Simulation summary

DFT (r2SCAN) gives the bound C–vacancy pair, with the vacancy on the N site, in niobium nitride (No. 187) (remark: not checked against measurements) a base-10 logarithm of the number of vacancies per host atom needed to bind half of the carbon atoms at 100 °C of -108.5, a base-10 logarithm of the number of vacancies per host atom needed to bind half of the carbon atoms at 400 °C of -60.0 and a base-10 logarithm of the number of vacancies per host atom needed to bind half of the carbon atoms at 800 °C of -37.5.